First-principles data

TASK run on N on O's site near the interface of amorphous HfO2 on amorphous In2O3, 5.5 Å into the amorphous In2O3 from interface 1 (remark: one site in one model; one charge is only metastable; the glass itself may hold the carrier; includes a wider rearrangement of the stack; an unsure charge correction; the same calculation in HSE06 missed its lab check) finished: (+5/+4) charge transition level above the a-In2O3 VBM = 2.50 eV